Calculated properties

crystal; case; theory; remark; size of the quadrupole coupling C_Q of ¹⁷O (mean over the 6 sites where it's bonded to 1 In, 1 Ga and 1 Zn) [MHz]
a-InGaZnO4 (low density, 4.75 g/cc); "O atom (of those within 4 Å) whose 1s level changes most at an O vacancy holding one H (charge -1; with two electrons trapped on metals)"; HSE06 on r²SCAN geometries; "such values missed their lab check; a learned potential made the glass; some sites may ionize in a larger cell; some sites aren't minima in HSE06; some sites include a lasting rearrangement of the glass; most sites are probably less stable than at charge +1"; 5.14